tetragonal MgCe2Cu2 [P4/mbm], Ag-for-Mg substitution, 1 out of 6
functional: GGA-PBEsol
lattice constant a: 7.643 Å
lattice constant c: 3.637 Å
mean distance from the doped site to its 14 nearest neighbours: 3.305 Å
change in volume per atom: -0.610 %

tetragonal Ca2ZnGa3Al4 [P-4m2]
functional: r²SCAN
lattice constant a: 4.248 Å
lattice constant c: 10.94 Å

tetragonal YCuOSe [P4/nmm], Li-for-Cu substitution, 1 out of 8
functional: r²SCAN
lattice constant a: 3.875 Å
lattice constant c: 8.748 Å
mean distance from the doped site to its 8 nearest neighbours: 2.646 Å
change in volume per atom: 0.292 %

monoclinic TaSe2H [Cm]
functional: HSE06+D3
lattice constant a: 3.398 Å
lattice constant c: 20.26 Å
density: 8.361 g/cm³
mean distance to the nearest neighbour: 2.291 Å
mean distance from Ta to its 3 nearest neighbours: 1.962 Å

β-InSe, Nb-for-In substitution, 1 out of 16
functional: r2SCAN+D3(BJ)
lattice constant a: 4.021 Å
lattice constant c: 16.93 Å
mean distance from the doped site to its 4 nearest neighbours: 2.610 Å
change in volume per atom: -0.578 %

CdHgZn2Te4 [Amm2], Li substituting for Hg, 1 in 4
functional: r²SCAN
lattice constant a: 4.433 Å
lattice constant b: 8.888 Å
lattice constant c: 12.75 Å
mean distance from the doped site to its 4 nearest neighbours: 2.709 Å
change in volume per atom: -1.333 %

rock-salt SrO, Hf-for-Sr substitution, 1 out of 16
functional: r²SCAN
lattice constant a: 5.115 Å
mean distance from the doped site to its 6 nearest neighbours: 2.169 Å
change in volume per atom: -3.142 %

tetragonal Ru2IrCuAl4 [P4/mmm], Cd-for-Al substitution, 1 out of 16
functional: r²SCAN
lattice constant a: 4.266 Å
lattice constant c: 5.911 Å
mean distance from the doped site to its 14 nearest neighbours: 2.817 Å
change in volume per atom: 1.514 %